First-principles data

DFT (r2SCAN) gives CsBi₂F₇ in #65 (ε = +1.5% along [001], all other strain components zero) a lowest optical phonon at the zone centre (negative if imaginary) of -101.6 cm⁻¹.
optB88-vdW gives PbSnS₂ in #123 a lowest optical phonon at the zone centre (negative if imaginary) of -89.23 cm⁻¹.
HSE06+D3(BJ) predicts that 1T-TiS₂ (+2.25% [112̄0]/[11̄00] shear strain) has a lowest optical phonon at the zone centre (negative if imaginary) of 145.7 cm⁻¹.
DFT (r2SCAN) predicts that La₄Ti₃O₁₂ in #148 ((112̄0)-plane biaxial strain: -1.2%) has a lowest optical phonon at the zone centre (negative if imaginary) of 90.03 cm⁻¹, a mean electronic relative permittivity of 5.523 and a long-wavelength refractive index (mean over directions) of 2.350.
DFT (r2SCAN) predicts that InGaAl₂N₄ in #25 has a lowest optical phonon at the zone centre (negative if imaginary) of 123.6 cm⁻¹, a mean lattice thermal conductivity at 300 K of 85.75 W/(m K) and a mean lattice thermal conductivity at 300 K with a single isotope of each element of 87.53 W/(m K).
hybrid DFT (HSE06) gives In₂B₂NSb₃ in #156 a lowest optical phonon at the zone centre (negative if imaginary) of 28.47 cm⁻¹.
DFT (PBEsol) predicts that TiMo2 in P4/nmm has a lowest optical phonon at the zone centre (negative if imaginary) of 92.18 cm⁻¹, a resistivity from phonons at 300 K (in the basal plane) of 27.15 μΩ cm, a resistivity from phonons at 300 K (along c) of 51.32 μΩ cm, an electron-phonon coupling constant λ of 0.977 and an electrons' mean free path at 300 K of 3.432 nm.
EAM (force field) predicts that W₅Ag in #65 ((001)-plane biaxial strain: +2%) has a lowest optical phonon at the zone centre (negative if imaginary) of 113.1 cm⁻¹.